According to transition-state theory on rev-vdW-DF2//r2SCAN+rVV10, tricarbonyl(1,3-cyclohexadiene)ruthenium adsorbed on a full inhibitor layer of acetic acid (bound by AcOH + OH* → C2H3O2* + H2O; 0.7 per nm²) on methylated amorphous SiO2 with 2.8 × 10¹⁴ Si-CH3/cm² and 1.4 × 10¹⁴ OH/cm² (SiOCH model) (cell footprint 1.45 nm², gas pressure set to 10 Pa) (remark: not checked against measurements; one patch of a glass that a learned potential made; the slab may have a lower form; with estimated vibrations) has a lg θ_eq for molecular adsorption at 250 °C, with no reactions considered of -10.1.
At the transition-state theory on r2SCAN+rVV10 level, HfCl4 adsorbed on a full inhibitor layer of pyridine (bound by pyridine → pyridine*; 2.5 per nm²) on clean Ru(0001) (cell footprint 1.57 nm², gas pressure set to 10 Pa) (remark: not checked against measurements; the inhibitors move aside, over an unknown barrier; with estimated vibrations) shows a lg θ_eq for molecular adsorption at 250 °C, with no reactions considered of -0.3.
According to transition-state theory on r2SCAN+rVV10, octylphosphonic acid adsorbed on a-Al2O3 with a surface OH coverage of 7.2 per nm² (cell footprint 2.22 nm², gas pressure set to 10 Pa) (remark: not checked against measurements; includes a surface proton's move; one patch of a glass that a learned potential made; the slab has a lower form) has a lg θ_eq for molecular adsorption at 250 °C, with no reactions considered of 0.0.
At the transition-state theory on r2SCAN+rVV10 level, Mo(CO)6 adsorbed on a full inhibitor layer of methanethiol (bound by MeSH → CH3S* + ½ H2; 8.1 per nm²) on bare W(110) (1.48 nm² cell, gas at 10 Pa) (remark: not checked against measurements; with estimated vibrations) shows a lg θ_eq for molecular adsorption at 250 °C, with no reactions considered of -9.1.
According to transition-state theory on r2SCAN+rVV10, bis(cyclopentadienyl)ruthenium adsorbed on a full inhibitor layer of acetylacetone (enol) (bound by Hacac + NH2* → C5H7O2* + NH3; 3.4 per nm²), less one molecule per cell, on amorphous Si3N4 with 4.3 NH2 and 4.3 NH per nm² (1.16 nm² cell, gas at 10 Pa) (remark: not checked against measurements; one patch of a glass that a learned potential made; the slab has a lower form; with estimated vibrations) has a lg θ_eq for molecular adsorption at 250 °C, with no reactions considered of -6.1.